Calculated properties

| crystal | system | theory | remark | formation energy (charge -1) [eV] |
|---|---|---|---|---|
| a-In-Ga-O (In:Ga = 1:2) containing an O_i defect | site hosting a peroxo group at defect charge 0, each O bound to two Ga (1.91, 1.94 Å for one and 1.99, 2.03 Å for the other), Fermi level at the bottom of the conduction band, with respect to 1/2 O2 | HSE06 | a learned potential made the glass; not checked against measurements, and a related check on crystals missed; a single hole may be bound too weakly; one site in one model | 0.52 |